| Crystal | Case | Method | Remark | Formation energy per atom with respect to bulk metal [eV] | Energy released per atom on forming the adsorbed cluster from free gas-phase atoms (positive if exothermic) [eV] |
|---|---|---|---|---|---|
| a 2-atom W cluster on Si(100)-(2×1), with one Cl on each dimer atom | lowest form found, including any reaction with the surface | r2SCAN+rVV10 | this method missed its lab check; it reacts with the surface, and a lower structure may well be missing | 2.47 | 5.89 |